First-principles data

## Gd2OSe2 in Pnma, (100) surface, ending in Se over Gd
r2SCAN meta-GGA results
average surface stress (fxx + fyy)/2 (positive in tension): -0.1 N/m

## Ir2Si in Pnma, (101) surface, ending in Si over Ir
r2SCAN meta-GGA results
average surface stress (fxx + fyy)/2 (positive in tension): 3.7 N/m

## rhombohedral CuTi2S4, (01-12) surface plane, top layer S, then S and Cu
r2SCAN meta-GGA results
average surface stress (fxx + fyy)/2 (positive in tension): 0.3 N/m

## Sn5O2(PO4)2 in P-1, (001) surface, ending in O over O and P
r2SCAN meta-GGA results
average surface stress (fxx + fyy)/2 (positive in tension): 0.2 N/m

## La2 Rh1 Si3 in #191, (10-10) surface plane, top layer half a plane of La, then 2 Si
r2SCAN meta-GGA results
average surface stress (fxx + fyy)/2 (positive in tension): 0.0 N/m

## O1 Sn1 in #31, (130) surface plane, top layer O (out of O1 Sn1), then Sn (out of O1 Sn1) and O1 Sn1
r²SCAN+rVV10 results
average surface stress (fxx + fyy)/2 (positive in tension): 0.2 N/m

## NdNi2As2 in I4/mmm, (103) surface, ending in Ni over As
r2SCAN meta-GGA results
average surface stress (fxx + fyy)/2 (positive in tension): 1.2 N/m

## Ag1 As2 In3 S2 in #115, (112) surface plane, top layer S (out of AsS), then In, As (out of AsS) and AgIn
r²SCAN+rVV10 results
average surface stress (fxx + fyy)/2 (positive in tension): 0.4 N/m

## HfTi2C2 in R-3m, (0001) surface, ending in Ti over C
r2SCAN meta-GGA results
average surface stress (fxx + fyy)/2 (positive in tension): -0.9 N/m

## DyCoC in P42/mmc, (101) surface, ending in half a plane of Co over Dy
r2SCAN meta-GGA results
average surface stress (fxx + fyy)/2 (positive in tension): 2.0 N/m

## Hg2 Sr3 in #127, (100) surface plane, top layer half a plane of Sr, then Hg
r2SCAN meta-GGA results
average surface stress (fxx + fyy)/2 (positive in tension): 0.4 N/m

## rhombohedral Sb, (01-12) surface plane, top layer Sb, then Sb
r²SCAN+rVV10 results
average surface stress (fxx + fyy)/2 (positive in tension): -0.5 N/m